First-principles data

Compound, Space group, Case, Theory, Remark, Result
Ir1 Mo1 Nb1 Ti1, F4̄3m, -, DFT (LDA), -, "near-Fermi-level density of states (DOS, window half-width ≈ 0.2 eV) 0.421 states/eV per atom; mean carrier speed at the Fermi energy 3.803 10⁵ m/s"
molybdenum sesquioxide (Mo₂O₃), R3̄c, [112̄0] axis strained uniaxially by +1.5%, optB86b-vdW, -, "near-Fermi-level density of states (DOS, window half-width ≈ 0.2 eV) 0.159 states/eV per atom"
MnNbAl, P63/mmc, on the lattice of TiNbAl, DFT-r2SCAN, doubtful, "near-Fermi-level density of states (DOS, window half-width ≈ 0.2 eV) 0.548 states/eV per atom"
CrAl2, P6/mmm, -, DFT-HSE06, -, "near-Fermi-level density of states (DOS, window half-width ≈ 0.2 eV) 0.389 states/eV per atom; mean carrier speed at the Fermi energy 3.088 10⁵ m/s"